Relaxed structures from a DFT study of these cases:
- an O vacancy with added 2 H near the interface of amorphous HfO2 on amorphous SiO2
- an O vacancy near the interface of amorphous HfO2 on amorphous SiO2

They can include metastable forms and reference structures, such as a clean host or a free molecule. Learned potentials proposed many of the starting structures, and made any amorphous part.

A periodic cell (H2Hf40O149Si35, charge +2), relaxed in r2SCAN:
226
Lattice="11 0 0 0 11 0 0 0 24.3671" pbc="T T T"
O 7.033 3.719 0.088
Hf 8.063 7.365 0.133
Si 7.988 2.397 0.198
Hf 3.302 10.774 0.224
O 0.793 8.722 0.497
O 1.231 3.283 0.561
O 7.021 1.272 0.936
Hf 4.361 7.629 0.904
O 9.314 2.828 1.078
Hf 10.638 4.634 1.139
O 1.621 0.28 1.264
O 6.28 8.006 1.252
Hf 10.814 10.362 1.295
O 9.064 8.739 1.38
O 8.754 5.838 1.458
Hf 7.274 10.088 1.474
O 3.988 0.887 1.865
O 3.373 9.257 1.905
O 9.049 0.163 1.959
Hf 2.246 2.122 2.06
O 0.683 5.903 2.278
O 4.201 3.379 2.506
O 3.485 6.71 2.478
Hf 5.676 1.956 2.676
O 0.217 1.521 2.933
O 5.835 10.786 2.915
O 7.396 3.023 2.966
O 0.237 9.148 2.957
Hf 9.269 1.901 3.077
O 9.848 4.152 3.224
Hf 7.928 4.976 3.152
Hf 1.684 7.67 3.191
O 7.582 9.162 3.295
O 1.615 3.534 3.409
Hf 9.377 8.302 3.382
Hf 3.725 10.467 3.499
O 6.001 5.504 3.609
Hf 4.017 5.079 3.658
O 2.575 1.036 3.927
O 8.192 0.613 4.343
Hf 0.422 5.033 4.307
O 8.366 6.678 4.291
O 10.956 7.139 4.397
O 2.741 8.778 4.506
O 5.389 1.683 4.622
O 2.229 6.007 4.604
Hf 6.684 10.125 4.82
Hf 1.128 2.017 4.952
O 10.006 2.331 5.163
O 4.693 10.17 5.212
O 3.882 3.892 5.329
O 9.319 9.112 5.288
O 7.662 4.429 5.42
O 6.186 8.195 5.425
O 0.293 0.183 5.602
Hf 6.592 6.246 5.606
O 4.532 6.286 5.577
O 1.267 3.895 5.834
Hf 9.217 0.37 6.046
O 10.204 5.325 6.001
Hf 4.158 8.348 6.108
Hf 9.851 7.328 6.182
Hf 4.451 2.194 6.299
Hf 9.11 3.643 6.518
O 2.426 1.631 6.601
Hf 2.757 5.15 6.582
O 7.326 10.661 6.675
O 8.087 6.778 7.055
Hf 0.862 10.085 7.108
O 8.405 1.855 7.157
O 0.452 8.042 7.184
O 2.789 9.656 7.347
O 4.886 0.553 7.492
O 3.179 7.001 7.458
O 5.909 2.889 7.571
O 9.859 10.293 7.716
O 5.108 8.718 7.888
O 3.407 3.691 7.959
O 0.028 3.021 8.058
O 1.229 5.535 8.081
O 5.812 5.745 8.135
Hf 6.775 0.996 8.156
O 8.865 4.274 8.432
Hf 1.84 2.223 8.474
O 0.948 0.389 8.632
Hf 1.724 7.423 8.8
Hf 7.785 5.974 8.912
Hf 4.014 10.333 8.893
Hf 5.124 3.99 9.227
Hf 10.826 4.614 9.264
Hf 4.943 7.348 9.331
O 3.338 1.256 9.488
O 6.1 10.464 9.502
O 8.412 1.001 9.638
O 9.694 6.417 9.575
O 3.249 8.476 9.705
O 0.463 8.911 9.688
Hf 10.152 10.751 9.674
O 6.986 7.566 9.813
O 5.975 2.168 10.034
O 3.803 5.793 9.953
O 6.933 4.555 10.196
O 1.376 3.556 10.317
Hf 7.973 2.787 10.586
O 1.114 6.333 10.567
O 9.105 9.235 10.672
Hf 7.081 9.409 10.805
O 10.842 0.946 11.028
O 4.006 3.623 11.001
O 9.785 3.716 10.955
Hf 10.495 7.713 10.954
O 3.942 10.555 11.219
O 5.283 8.343 11.339
Hf 4.191 1.651 11.353
Hf 2.6 5.048 11.424
Hf 0.258 2.606 11.899
H 8.944 5.639 12.208
Si 4.254 9.296 12.163
O 2.362 1.842 12.306
O 8.99 6.603 12.314
O 7.267 10.686 12.261
O 7.87 2.239 12.431
O 0.262 8.038 12.727
O 5.411 1.505 12.878
O 2.975 8.624 12.944
O 0.954 4.337 13.001
O 3.435 5.851 13.033
Si 6.945 1.05 13.066
H 7.38 8.223 13.245
O 5.115 9.787 13.476
O 0.311 1.779 13.737
Si 8.332 7.231 13.743
Si 1.859 1.389 13.806
O 2.131 10.823 14.045
O 9.563 4.212 14.248
Si 0.078 7.675 14.277
Si 2.409 9.298 14.298
Si 0.181 4.579 14.437
Si 4.264 5.989 14.393
O 5.254 7.327 14.401
O 7.674 5.983 14.5
O 7.297 0.842 14.632
O 5.075 4.605 14.628
O 9.494 7.97 14.593
O 0.359 6.163 14.699
O 2.763 2.2 14.849
Si 5.332 8.884 14.783
O 1.189 8.59 15.047
Si 8.385 4.725 15.271
O 3.726 9.229 15.499
O 6.651 9.423 15.54
O 7.192 3.749 15.796
O 0.643 3.835 15.787
O 3.413 6.245 15.77
Si 7.475 10.866 15.875
Si 5.575 3.879 16.001
Si 3.326 1.977 16.34
O 4.876 2.438 16.29
O 9.036 10.848 16.328
O 9.208 5.27 16.534
O 3.038 0.42 16.714
O 0.169 1.401 16.831
Si 0.791 2.901 17.098
Si 3.392 9.918 17.07
O 6.721 0.39 17.199
O 5.055 4.812 17.243
Si 4.155 6.167 17.224
O 2.397 2.812 17.363
O 5.218 7.396 17.404
Si 9.881 0.642 17.489
O 2.369 8.954 17.813
O 4.715 9.908 17.887
Si 8.878 5.701 18.052
O 7.526 6.535 18.054
O 9.055 1.823 18.269
Si 6.146 10.42 18.34
O 0.075 3.47 18.438
O 3.057 6.413 18.38
Si 6.399 7.537 18.537
O 6.992 9.051 18.529
O 10.086 6.617 18.559
O 10.284 10.571 18.633
O 8.647 4.367 18.919
Si 2.563 7.838 19.018
Si 9.63 3.104 19.104
O 5.929 0.234 19.68
O 1.153 7.666 19.698
Si 10.626 7.264 19.926
O 5.871 7.124 20.009
O 3.612 8.378 20.137
Si 9.855 10.223 20.165
O 9.829 8.618 20.322
O 8.386 10.785 20.528
O 9.69 2.842 20.711
Si 7.006 0.562 20.821
O 7.2 2.149 20.838
O 10.491 6.162 21.106
Si 4.71 7.587 21.052
O 10.928 10.93 21.149
Si 8.376 2.886 21.667
O 3.941 6.32 21.694
O 7.858 4.365 22.041
O 6.332 0.079 22.194
O 5.41 8.574 22.155
Si 0.452 0.364 22.607
O 1.017 1.899 22.581
O 5.224 4.261 22.645
O 1.071 7.515 22.572
Si 10.703 6.583 22.661
O 2.62 4.141 22.777
Si 3.898 5.177 22.864
O 1.75 10.307 22.929
Si 6.124 9.738 23.037
O 8.545 2.061 23.067
Si 6.702 4.662 23.153
O 9.464 7.452 23.158
Si 1.998 2.826 23.5
Si 1.617 8.691 23.501
O 6.774 6.201 23.551
O 10.835 5.34 23.695
O 10.45 0.054 23.806
O 3.204 8.637 23.839
O 7.506 9.328 23.778
O 3.117 1.804 24.096
O 3.958 5.958 24.272
O 5.259 10.181 24.36

A periodic cell (H2Hf40O149Si35, charge +4), relaxed in r2SCAN:
226
Lattice="11 0 0 0 11 0 0 0 24.3671" pbc="T T T"
O 6.933 3.484 0.066
Hf 8.051 7.354 0.101
Si 8.055 2.299 0.19
Hf 3.263 10.692 0.217
O 1.223 3.316 0.526
O 0.916 8.552 0.517
Hf 4.304 7.544 0.854
O 7.332 1.083 1.066
O 9.303 2.893 1.084
Hf 10.589 4.63 1.119
O 6.208 8.016 1.244
Hf 10.8 10.201 1.185
O 1.577 0.245 1.32
O 8.967 8.898 1.365
O 8.745 5.94 1.515
Hf 7.043 9.96 1.46
O 3.999 0.874 1.815
O 3.421 9.258 1.821
Hf 2.354 2.114 1.915
O 0.637 5.836 2.312
O 9.756 0.372 2.366
O 3.441 6.683 2.434
O 4.083 3.371 2.57
Hf 5.629 1.947 2.769
O 0.387 2.142 2.877
O 7.304 3.099 2.939
O 0.208 9.033 2.894
O 5.723 10.778 2.939
Hf 1.618 7.587 3.148
Hf 9.135 2.036 3.156
Hf 7.875 5.08 3.209
O 1.213 3.309 3.33
O 9.743 4.201 3.282
O 7.534 9.236 3.301
Hf 9.329 8.363 3.41
Hf 3.615 10.441 3.483
Hf 4.037 5.148 3.706
O 5.973 5.594 3.654
O 2.512 1.079 3.872
O 8.03 0.714 4.329
O 8.345 6.747 4.341
Hf 0.271 5.079 4.388
O 10.908 7.145 4.431
O 2.704 8.742 4.429
O 2.169 5.929 4.527
O 5.348 1.724 4.665
Hf 6.576 10.153 4.851
Hf 1.159 1.965 5.101
O 9.998 2.316 5.139
O 4.582 10.213 5.204
O 3.814 3.887 5.301
O 9.294 9.174 5.278
O 7.633 4.478 5.444
O 6.091 8.207 5.42
O 0.283 0.167 5.611
O 4.438 6.293 5.579
Hf 6.522 6.263 5.743
O 1.24 3.915 5.763
Hf 9.165 0.352 5.996
O 10.139 5.357 6.075
Hf 4.072 8.39 6.12
Hf 9.793 7.368 6.22
Hf 4.432 2.257 6.374
Hf 9.063 3.632 6.576
Hf 2.729 5.176 6.601
O 2.415 1.659 6.659
O 7.274 10.674 6.665
O 8.369 1.845 7.11
O 8.033 6.853 7.074
O 0.428 8.053 7.158
Hf 0.802 10.085 7.178
O 2.748 9.713 7.335
O 4.865 0.596 7.506
O 3.154 7.033 7.481
O 5.913 2.934 7.587
O 9.799 10.371 7.704
O 3.399 3.707 7.936
O 5.056 8.782 7.867
O 0.003 3.066 7.997
O 1.223 5.541 8.025
O 5.81 5.781 8.028
Hf 6.756 1.038 8.181
O 8.782 4.257 8.467
O 0.914 0.451 8.647
Hf 1.805 2.264 8.571
Hf 1.663 7.437 8.83
Hf 7.756 6.027 8.94
Hf 3.986 10.366 8.91
Hf 10.807 4.653 9.245
Hf 5.092 4.026 9.264
Hf 4.876 7.375 9.284
O 9.723 6.486 9.362
O 3.327 1.288 9.514
O 6.083 10.512 9.518
O 8.406 1.14 9.617
O 0.413 8.953 9.614
O 6.903 7.638 9.701
O 3.202 8.51 9.692
Hf 10.104 10.875 9.671
O 3.787 5.799 9.932
O 5.952 2.227 10.039
O 6.851 4.65 10.202
O 1.365 3.577 10.289
O 1.053 6.303 10.508
O 9.055 9.354 10.531
Hf 7.954 2.901 10.582
Hf 7.053 9.401 10.782
O 9.796 3.758 10.913
Hf 10.34 7.747 10.881
O 3.974 3.654 11.028
O 10.859 0.991 11.061
O 3.941 10.572 11.247
O 5.226 8.327 11.33
Hf 4.17 1.67 11.402
Hf 2.579 5.09 11.458
Hf 0.231 2.664 11.924
O 8.629 7.054 11.919
Si 4.197 9.284 12.181
O 2.351 1.904 12.336
O 7.306 10.639 12.285
O 7.901 2.236 12.391
O 0.229 7.855 12.604
O 5.453 1.481 12.865
Si 6.997 1.044 13.039
O 1.041 4.395 12.99
O 3.513 5.939 13.023
O 2.918 8.677 12.969
H 7.155 8.17 13.319
Si 8.341 7.108 13.467
O 5.165 9.699 13.473
Si 1.83 1.426 13.83
O 0.305 1.922 13.781
O 1.962 10.85 13.953
O 9.641 4.142 14.221
O 7.694 5.841 14.188
Si 0.002 7.638 14.172
Si 6.056 8.702 14.313
Si 2.294 9.347 14.33
Si 0.234 4.581 14.434
Si 4.291 5.992 14.411
O 9.385 7.88 14.408
O 7.383 0.864 14.6
O 5.064 4.589 14.633
O 5.359 7.288 14.628
O 0.331 6.167 14.698
O 2.791 2.135 14.898
O 0.966 8.665 14.933
Si 8.408 4.697 15.136
O 7.006 9.363 15.418
O 3.39 9.292 15.528
O 7.222 3.75 15.731
O 0.706 3.899 15.814
O 3.414 6.212 15.789
Si 7.671 10.87 15.807
Si 5.612 3.835 15.971
O 9.226 10.916 16.238
O 4.944 2.397 16.274
Si 3.38 1.977 16.39
O 9.134 5.386 16.394
H 5.592 7.572 16.525
O 3.087 0.497 16.944
O 0.326 1.445 16.851
Si 3.353 9.927 17.018
O 6.871 0.292 17.134
Si 0.897 2.964 17.117
O 5.077 4.757 17.244
Si 4.089 6.027 17.241
O 2.508 2.946 17.358
O 5.293 7.286 17.41
Si 10.031 0.659 17.451
O 4.81 9.771 17.636
O 2.381 9.035 17.944
Si 8.938 5.676 17.959
O 7.586 6.516 18.117
O 9.172 1.802 18.248
Si 6.15 10.375 18.224
O 3.125 6.449 18.432
O 0.159 3.499 18.463
O 10.165 6.559 18.481
O 6.996 9.014 18.567
O 10.374 10.541 18.572
Si 6.502 7.499 18.658
O 8.7 4.328 18.796
Si 9.701 3.099 19.078
Si 2.568 7.88 19.061
O 5.917 0.233 19.544
O 1.177 7.594 19.74
Si 10.632 7.219 19.87
O 5.826 7.039 20.021
Si 9.871 10.183 20.073
O 3.624 8.389 20.191
O 9.813 8.574 20.217
O 8.398 10.762 20.4
Si 7.007 0.521 20.693
O 9.697 2.863 20.694
O 7.216 2.103 20.817
O 10.421 6.141 21.07
Si 4.677 7.535 21.078
O 10.926 10.853 21.11
Si 8.388 2.836 21.654
O 3.897 6.263 21.675
O 7.839 4.294 22.087
O 6.332 10.988 22.053
O 5.424 8.47 22.185
O 1.052 7.452 22.528
Si 0.408 0.288 22.573
O 0.965 1.826 22.585
O 5.196 4.215 22.634
Si 10.666 6.549 22.617
O 2.583 4.069 22.697
Si 3.855 5.104 22.824
Si 6.111 9.714 22.971
O 1.714 10.24 22.955
O 8.606 2 23.052
Si 6.671 4.537 23.196
O 9.46 7.455 23.155
Si 1.934 2.798 23.461
Si 1.643 8.594 23.462
O 10.767 5.317 23.674
O 6.784 6.057 23.696
O 10.382 10.945 23.746
O 3.243 8.582 23.757
O 7.454 9.276 23.753
O 3.038 1.792 24.138
O 3.886 5.873 24.243
O 5.255 10.247 24.283

A periodic cell (H2Hf40O149Si35), relaxed in r2SCAN:
226
Lattice="11 0 0 0 11 0 0 0 24.3671" pbc="T T T"
O 7.041 3.734 0.06
Si 7.983 2.403 0.187
Hf 8.078 7.355 0.162
Hf 3.352 10.799 0.179
O 1.285 3.255 0.54
O 0.841 8.766 0.554
O 7.002 1.287 0.899
Hf 4.373 7.639 0.896
O 9.319 2.826 1.05
Hf 10.645 4.603 1.137
O 1.686 0.31 1.189
O 6.296 7.992 1.237
O 9.07 8.739 1.372
Hf 10.853 10.463 1.375
O 8.774 5.822 1.455
Hf 7.282 10.102 1.462
O 4.006 0.919 1.832
O 9.013 0.18 1.921
O 3.437 9.285 1.857
Hf 2.252 2.113 2.078
O 0.703 5.868 2.248
O 4.172 3.397 2.517
O 3.498 6.724 2.458
Hf 5.668 1.978 2.686
O 0.181 1.358 2.808
O 7.403 3.025 2.939
O 5.849 10.813 2.899
O 0.234 9.178 2.964
Hf 9.271 1.895 3.079
O 9.86 4.13 3.202
Hf 7.949 4.974 3.192
Hf 1.672 7.67 3.16
O 7.586 9.179 3.272
O 1.515 3.445 3.407
Hf 9.374 8.309 3.367
Hf 3.743 10.461 3.479
O 6.027 5.505 3.617
Hf 4.047 5.112 3.684
O 2.563 1.014 3.902
O 8.225 0.613 4.317
Hf 0.435 5.019 4.297
O 8.39 6.694 4.27
O 10.972 7.143 4.353
O 2.755 8.781 4.423
O 5.387 1.714 4.616
O 2.236 5.995 4.561
Hf 6.687 10.125 4.816
Hf 1.173 1.985 5.015
O 10.08 2.312 5.107
O 4.699 10.168 5.184
O 3.846 3.886 5.301
O 6.188 8.18 5.347
O 9.334 9.13 5.255
O 7.744 4.447 5.4
O 4.545 6.263 5.574
Hf 6.606 6.263 5.638
O 0.365 0.151 5.674
O 1.266 3.898 5.822
Hf 9.274 0.313 6.02
O 10.24 5.359 5.981
Hf 4.13 8.344 6.102
Hf 9.895 7.359 6.169
Hf 4.484 2.228 6.338
Hf 9.202 3.637 6.52
O 2.448 1.651 6.628
Hf 2.749 5.137 6.601
O 7.359 10.672 6.626
O 8.119 6.848 7.023
O 8.473 1.856 7.058
O 0.465 8.044 7.189
Hf 0.923 10.083 7.238
O 2.845 9.662 7.319
O 4.941 0.61 7.443
O 3.084 7.016 7.361
O 5.943 2.989 7.568
O 9.843 10.281 7.719
O 5.176 8.63 7.786
O 0.071 3.032 8.037
O 3.44 3.685 7.966
Hf 6.824 1.088 8.079
O 1.251 5.494 8.093
O 5.843 5.748 8.097
O 8.884 4.28 8.405
Hf 1.888 2.182 8.537
O 0.879 0.442 8.699
Hf 7.781 5.98 8.847
Hf 1.745 7.394 8.842
Hf 4.306 10.185 8.929
Hf 5.128 4.052 9.249
Hf 10.844 4.599 9.282
Hf 5.008 7.415 9.414
O 6.355 10.654 9.386
O 3.359 1.169 9.522
O 8.512 1.219 9.575
O 9.698 6.402 9.555
O 0.452 8.892 9.648
O 3.238 8.451 9.687
Hf 10.03 10.817 9.68
O 7.06 7.5 9.886
O 5.976 2.237 10.042
O 3.776 5.787 9.958
O 6.954 4.628 10.238
O 1.401 3.499 10.322
Hf 7.954 2.842 10.64
O 1.08 6.282 10.567
O 9.017 9.275 10.597
Hf 6.874 9.359 10.745
O 9.824 3.651 10.938
Hf 10.389 7.769 10.886
O 4 3.61 11.028
O 10.832 0.822 11.146
O 4.258 10.461 11.227
Hf 4.23 1.624 11.321
Hf 2.594 5.048 11.415
O 5.277 8.067 11.611
H 8.199 6.152 11.823
Hf 0.274 2.534 11.879
Si 4.325 9.201 12.232
O 7.225 10.642 12.245
O 2.39 1.741 12.311
O 8.81 6.763 12.264
O 7.87 2.199 12.461
O 0.204 7.978 12.673
O 5.408 1.503 12.899
O 2.942 8.671 12.949
O 0.943 4.28 12.996
Si 6.931 0.993 13.051
O 3.383 5.846 13.075
H 7.262 8.297 13.457
O 5.098 9.765 13.581
Si 1.875 1.378 13.82
O 0.334 1.79 13.765
Si 8.254 7.287 13.771
Si 0.053 7.627 14.22
O 2.089 10.823 14.169
O 9.538 4.157 14.277
Si 2.382 9.291 14.319
Si 0.155 4.533 14.408
Si 4.21 5.967 14.428
O 7.66 5.978 14.491
O 5.209 7.293 14.506
O 7.281 0.782 14.634
O 9.484 7.951 14.58
O 5.038 4.591 14.665
O 0.321 6.12 14.664
O 2.786 2.201 14.858
Si 5.312 8.849 14.864
O 1.159 8.534 15.012
Si 8.373 4.728 15.263
O 3.681 9.202 15.554
O 6.617 9.394 15.648
O 0.633 3.83 15.785
O 7.18 3.764 15.825
O 3.361 6.202 15.817
Si 7.45 10.847 15.898
Si 5.564 3.882 16.03
O 4.872 2.442 16.342
Si 3.322 1.982 16.354
O 9.013 10.83 16.362
O 9.191 5.298 16.528
O 3.033 0.433 16.758
O 0.156 1.395 16.841
Si 0.777 2.9 17.088
Si 3.365 9.922 17.092
O 6.707 0.399 17.223
O 5.05 4.816 17.28
Si 4.131 6.159 17.252
O 2.381 2.817 17.37
O 5.194 7.395 17.424
Si 9.868 0.639 17.498
O 2.337 8.972 17.853
O 4.689 9.904 17.912
Si 8.871 5.715 18.044
O 7.524 6.561 18.064
O 9.041 1.826 18.268
O 0.06 3.475 18.429
O 3.042 6.422 18.418
Si 6.119 10.428 18.355
Si 6.381 7.541 18.549
O 10.083 6.615 18.576
O 6.962 9.058 18.565
O 10.286 10.582 18.652
O 8.633 4.375 18.906
Si 2.55 7.851 19.047
Si 9.617 3.112 19.093
O 5.9 0.249 19.692
O 1.143 7.679 19.731
Si 10.615 7.267 19.945
O 5.855 7.107 20.014
O 3.609 8.396 20.153
Si 9.842 10.226 20.178
O 9.808 8.619 20.324
O 8.367 10.79 20.509
O 9.683 2.852 20.698
Si 6.994 0.573 20.819
O 7.195 2.159 20.824
O 10.499 6.165 21.121
Si 4.705 7.592 21.061
O 10.896 10.929 21.177
Si 8.371 2.896 21.658
O 3.926 6.329 21.688
O 7.856 4.378 22.014
O 5.429 8.582 22.139
O 6.339 0.083 22.195
Si 0.447 0.359 22.633
O 1.011 1.896 22.57
O 5.23 4.28 22.619
O 1.068 7.516 22.621
O 2.625 4.14 22.747
Si 10.71 6.574 22.684
Si 3.896 5.18 22.857
O 1.744 10.299 22.914
O 8.541 2.067 23.048
Si 6.158 9.731 23.032
Si 6.707 4.682 23.136
O 9.467 7.437 23.167
Si 2.033 2.805 23.469
O 6.78 6.219 23.527
Si 1.622 8.704 23.538
O 10.839 5.31 23.686
O 10.461 0.064 23.842
O 3.225 8.643 23.809
O 7.539 9.317 23.754
O 3.193 1.777 23.948
O 3.958 5.957 24.261
O 5.302 10.168 24.355

A periodic cell (H2Hf40O149Si35), relaxed in r2SCAN:
226
Lattice="11 0 0 0 11 0 0 0 24.3671" pbc="T T T"
O 7.062 3.712 0.066
Si 8.001 2.384 0.188
Hf 8.051 7.358 0.172
Hf 3.351 10.791 0.193
O 1.245 3.278 0.545
O 0.872 8.751 0.603
O 7.017 1.277 0.907
Hf 4.342 7.611 0.893
O 9.324 2.81 1.064
O 1.677 0.305 1.232
Hf 10.614 4.606 1.169
O 6.258 8.017 1.183
O 9.061 8.736 1.377
Hf 10.852 10.452 1.404
O 8.728 5.854 1.509
Hf 7.285 10.116 1.457
O 4.012 0.924 1.837
O 3.496 9.313 1.83
O 9.015 0.172 1.946
Hf 2.259 2.131 2.068
O 0.669 5.881 2.27
O 4.156 3.398 2.512
O 3.453 6.721 2.459
Hf 5.663 1.981 2.697
O 0.166 1.373 2.859
O 5.854 10.816 2.908
O 7.392 3.029 2.962
O 0.198 9.164 2.995
Hf 9.247 1.897 3.101
O 9.831 4.136 3.218
Hf 1.618 7.65 3.183
Hf 7.911 4.99 3.251
O 7.54 9.131 3.252
O 1.502 3.47 3.393
Hf 9.336 8.283 3.38
Hf 3.746 10.479 3.469
Hf 4.01 5.107 3.688
O 5.986 5.49 3.654
O 2.561 1.033 3.9
O 8.191 0.595 4.323
Hf 0.396 5.013 4.333
O 8.374 6.683 4.338
O 10.931 7.13 4.38
O 2.745 8.796 4.406
O 5.346 1.714 4.612
O 2.193 6.006 4.584
Hf 6.684 10.068 4.824
Hf 1.135 1.984 4.989
O 10.032 2.329 5.134
O 4.696 10.171 5.181
O 3.834 3.881 5.306
O 9.257 9.121 5.262
O 7.701 4.444 5.447
O 6.14 8.139 5.372
O 0.309 0.155 5.637
O 4.467 6.276 5.57
O 1.259 3.889 5.817
Hf 6.544 6.213 5.754
Hf 9.224 0.321 6.033
O 10.2 5.346 6.03
Hf 4.087 8.364 6.079
Hf 9.833 7.349 6.2
Hf 4.434 2.194 6.333
O 2.399 1.623 6.621
Hf 9.157 3.627 6.575
Hf 2.752 5.147 6.602
O 7.315 10.651 6.648
O 8.402 1.849 7.066
O 8.072 6.873 7.079
O 0.46 8.068 7.132
Hf 0.887 10.112 7.205
O 2.796 9.635 7.347
O 4.873 0.587 7.487
O 5.909 2.939 7.541
O 3.192 7.005 7.484
O 5.158 8.754 7.749
O 9.826 10.284 7.71
O 3.413 3.669 7.948
O 5.892 5.726 7.944
O 0.047 3.055 8.02
O 1.254 5.526 8.037
Hf 6.76 1.048 8.105
Hf 1.862 2.19 8.538
O 8.826 4.232 8.49
O 0.86 0.452 8.682
Hf 1.653 7.438 8.811
Hf 7.773 6.012 8.931
Hf 4.203 10.189 9.002
Hf 5.121 4.008 9.238
Hf 4.885 7.361 9.162
Hf 10.856 4.628 9.258
O 9.764 6.466 9.324
O 8.48 1.167 9.537
O 6.231 10.656 9.494
O 3.331 1.179 9.557
O 0.382 8.93 9.634
O 3.18 8.419 9.686
Hf 10.04 10.771 9.687
O 5.961 2.232 10.014
O 3.867 5.751 9.951
O 6.845 7.437 9.958
O 6.881 4.606 10.167
O 1.419 3.517 10.29
Hf 8.011 2.876 10.505
O 1.076 6.268 10.515
O 8.928 9.253 10.547
Hf 6.801 9.31 10.774
O 9.861 3.688 10.916
Hf 10.3 7.715 10.887
O 3.981 3.619 11.048
O 10.819 0.853 11.127
Hf 4.218 1.658 11.357
Hf 2.623 5.093 11.426
O 4.088 10.513 11.358
Hf 0.289 2.559 11.861
O 8.85 6.696 11.978
O 7.974 2.101 12.276
O 5.468 8.456 12.307
O 2.39 1.747 12.371
O 7.154 10.496 12.413
O 0.249 7.942 12.595
Si 4.187 9.502 12.583
O 5.507 1.552 12.84
Si 7.017 1.006 13.001
O 1.072 4.317 12.962
O 3.561 5.988 12.984
H 7.345 8.07 13.235
O 2.856 8.786 13.165
Si 8.366 6.997 13.45
O 0.326 1.951 13.788
Si 1.84 1.428 13.884
Si 6.059 8.826 13.984
O 4.929 10.032 13.965
Si 0.004 7.592 14.133
O 7.668 5.792 14.248
O 9.639 4.126 14.265
O 1.879 10.888 14.274
Si 0.253 4.527 14.384
Si 4.362 6.109 14.355
O 9.407 7.747 14.421
Si 2.195 9.358 14.549
O 7.503 0.947 14.551
O 5.114 4.693 14.648
O 0.411 6.117 14.605
O 5.42 7.401 14.611
O 2.807 2.195 14.919
O 0.851 8.625 15.02
O 7.13 9.357 15.13
Si 8.425 4.699 15.186
O 3.439 6.31 15.718
Si 7.646 10.829 15.676
O 7.226 3.797 15.84
O 0.705 3.892 15.807
O 3.199 9.203 15.807
Si 5.612 3.946 16.001
H 5.68 7.559 16.244
O 4.939 2.516 16.316
O 9.147 10.881 16.311
Si 3.397 2.043 16.407
O 9.18 5.392 16.436
O 0.28 1.439 16.849
O 6.665 0.222 16.903
O 3.204 0.561 16.988
Si 0.867 2.957 17.104
Si 4.131 6.208 17.163
O 5.417 7.365 17.201
Si 3.293 9.987 17.199
O 5.035 4.872 17.259
O 2.469 2.946 17.389
Si 9.986 0.654 17.465
O 4.715 9.715 17.879
Si 8.948 5.686 17.993
Si 6.134 10.387 18.145
O 9.12 1.805 18.247
O 7.607 6.534 18.157
O 2.252 9.286 18.222
O 0.12 3.49 18.448
O 3.218 6.721 18.357
O 7.075 9.074 18.42
Si 6.511 7.581 18.53
O 10.174 6.546 18.552
O 10.399 10.592 18.618
O 8.678 4.332 18.815
Si 9.67 3.093 19.079
Si 2.567 8.009 19.167
O 6.028 0.306 19.435
O 1.224 7.485 19.795
O 5.764 7.206 19.884
Si 10.664 7.202 19.937
Si 9.917 10.207 20.122
O 9.899 8.597 20.24
O 3.573 8.468 20.352
O 8.426 10.745 20.415
Si 7.039 0.522 20.663
O 9.696 2.853 20.689
O 7.23 2.105 20.788
O 10.45 6.149 21.143
Si 4.712 7.586 21.095
O 10.916 10.899 21.186
Si 8.376 2.857 21.644
O 3.992 6.257 21.646
O 7.831 4.332 21.992
O 6.321 10.956 21.976
O 5.509 8.464 22.2
Si 0.442 0.339 22.649
O 0.995 1.879 22.587
O 1.026 7.52 22.645
O 2.609 4.124 22.735
O 5.228 4.221 22.652
Si 10.659 6.587 22.7
Si 3.901 5.138 22.847
O 1.744 10.289 22.947
O 8.547 2.043 23.044
Si 6.178 9.728 22.989
Si 6.711 4.642 23.14
O 9.422 7.472 23.155
Si 1.999 2.81 23.485
O 6.797 6.177 23.531
Si 1.617 8.69 23.563
O 10.772 5.335 23.719
O 3.225 8.616 23.803
O 7.545 9.363 23.764
O 10.46 0.033 23.86
O 3.151 1.803 24.02
O 3.941 5.937 24.238
O 5.295 10.267 24.246
